Calculated properties

BiPd3 [I4/mmm] | PET-OMat-S (machine-learned potential) | shear modulus (Hill average) 24.24 GPa | Young's modulus (Hill average) 68.15 GPa | elastic constant C11 142.9 GPa | elastic constant C12 110.5 GPa | elastic constant C13 109.1 GPa | elastic constant C33 143.3 GPa
SrYF5 [C2/c] | r²SCAN | volume 14 Å³ per atom